Simulation summary

## a-InGaZnO4 (cooling rate 270 K/ps), O atom (neighbours Zn at 1.99 Å (which has 4 O), Zn at 2.03 Å (4 O), Ga at 2.09 Å (5 O), In at 2.19 Å (6 O); 3.19 Å from the defect) at an O vacancy holding two H (charge 0; as two H on metals; the missing O was bonded to 1 In, 1 Ga and 2 Zn; nearest metals Ga at 1.9 Å, Zn at 2.1 Å, Zn at 3.1 Å, In at 3.3 Å and In at 3.4 Å)
r2SCAN results
remark: such values missed their lab check; a learned potential made the glass; includes a lasting rearrangement of the glass
¹⁷O quadrupole coupling constant (C_Q): -2.39 MHz
quadrupolar asymmetry parameter η_Q: 0.68